Simulation summary

Within AM05, Ba2SrSnO (space group P4/mmm, No. 123) (remark: doubtful: the cell and its end members may not have kept one structure) is found to have an energy of mixing from Ba3SnO and Sr3SnO in the Pm-3m structure of 19.05 meV/atom.